Computed values

MoVS₂Se₂ (P3m1), -3% biaxial strain in the (0001) plane
functional: PBE+D3(BJ)
relative change in the (0001) interplanar spacing: 1.416 %

potassium chromium platinum fluoride (K₄CrPtF₁₂) (R3̄m), +1.5% biaxial strain in the (0001) plane
functional: DFT (PBE)
relative change in the (0001) interplanar spacing: -1.349 %

Ag₂PbAsI (P3m1), -1.5% biaxial strain in the (0001) plane
functional: DFT (PBEsol)
relative change in the (0001) interplanar spacing: 1.738 %

In₂SeS (P6̄m2), +3% biaxial strain in the (0001) plane
functional: PBE+D3(BJ)
relative change in the (0001) interplanar spacing: -2.287 %